Calculated properties

DFT (r2SCAN) predicts that a (01-13)-oriented Hf6N7 surface (space group P-3m1, trigonal) (slab: large) has a DFT-r2SCAN adsorption energy of atomic fluorine of -2.99 eV.
DFT (r2SCAN) predicts that Fe2TaAl (space group P4/mmm) has a ΔHf of -0.27 eV/atom.